PBE0-D3(BJ)/SMD//B3LYP-D4 with no outer waters run on aqueous conversion of [ZrCl3(H2O)4]⁺ (pentagonal bipyramidal, singlet) to [ZrCl3(H2O)5]⁺ (dodecahedral, singlet), reaction balanced with liquid water (remark: not checked against measurements) finished: change in standard Gibbs free energy at 25 °C = 14.7 kJ mol⁻¹
r2SCAN-D4/SMD//B3LYP-D4 with no outer waters run on aqueous conversion of [Co(C2H6O2)(H2O)4]²⁺ (octahedral, quartet, ligand bound by 2 alcohol OH, protonated at coordinated alcohol O ×2) to [Co(C2H6O2)(H2O)5]²⁺ (octahedral, quartet, ligand bound by 1 alcohol OH, protonated at alcohol O and coordinated alcohol O), balanced by liquid water; ligand, in any protonation state: ethylene glycol (remark: not checked against measurements) finished: change in standard Gibbs free energy at 25 °C = 4.7 kJ mol⁻¹